First-principles data

H abstraction from CH₃CH(CH₃)OH* forming CH₃CH(CH₂)OH* and H* on Rh(111) functionalized with 1.9 acac per nm², 1.57 nm² cell, acac: acetylacetonate
functional: harmonic transition-state theory on r2SCAN+rVV10//rev-vdW-DF2
remark: the same calculation in rev-vdW-DF2 missed its lab check on clean surfaces' barriers; any barrier to entering the layer is left out; the slab's lower magnetic state isn't used; may be too fast, as any rise to the separated fragments isn't counted
log10(s_r) at 300 °C, with s_r the reactive sticking coefficient without blocking by the layer: 0.0

reaction chd* → cyclo[CH2CHCHCHCHCH]* + H* on Mo(110) precovered with 2.3 (EtCp) per nm², 1.75 nm² cell, chd: 1,3-cyclohexadiene
functional: harmonic transition-state theory on optB88-vdW//rev-vdW-DF2
remark: the same calculation in rev-vdW-DF2 missed its lab check on clean surfaces' barriers; any barrier to entering the layer is left out; may be too fast, as any rise to the separated fragments isn't counted
log10(s_r) at 300 °C, with s_r the reactive sticking coefficient without blocking by the layer: 0.0

breakdown of RuCl₂(CO)₃* into RuCl₂(CO)₂* and CO* on an Ru(0001) surface carrying a preadsorbed B layer of 23.6 atoms per nm², 1.02 nm² cell
functional: harmonic transition-state theory on r2SCAN+rVV10//rev-vdW-DF2
remark: the same calculation in rev-vdW-DF2 missed its lab check on clean surfaces' barriers; the layer has a lower arrangement that the search missed; the barrier may be too high, as the path starts above the reactants' lowest state; the saddle has no imaginary mode on a rigid slab; the search may have missed a lower arrangement of the layer; a lower path, on which other bonds change too, may exist; may be too fast, as any rise to the separated fragments isn't counted
log10 of the probability of reaction per surface impingement from the gas at 300 °C: 0.0

Ir(hfac)(CO)₂* → Ir(hfac)(CO)* + CO* on Ir(211) with 4.4 Al atoms nm⁻² preadsorbed, 1.82 nm² cell, hfac: hexafluoroacetylacetonate
functional: harmonic transition-state theory on r2SCAN+rVV10//rev-vdW-DF2
remark: the same calculation in rev-vdW-DF2 missed its lab check on clean surfaces' barriers; may be too fast, as any rise to the separated fragments isn't counted
log10 of the probability of reaction per surface impingement from the gas at 300 °C: 0.0